Calculated properties

amorphous InGaZnO4 cooled from the melt at 3 K/ps, O atom (neighbours In at 2.05 Å (which has 5 O), In at 2.06 Å (4 O), In at 2.17 Å (5 O); 3.0 Å from the defect) at an O vacancy (charge +2; the missing O was bonded to 2 In, 1 Ga and 1 Zn; nearest metals In at 2.4 Å, In at 2.5 Å, Zn at 2.5 Å, Ga at 2.9 Å and Ga at 3.4 Å) by LAK with a full core hole on r2SCAN geometries (remark: such values missed their lab check; a learned potential made the glass) -> shift of the onset of the O K-edge absorption (relative to the same atom without the defect) -0.70 eV, shift of the centroid of the O K-edge absorption (relative to the same atom without the defect) -0.01 eV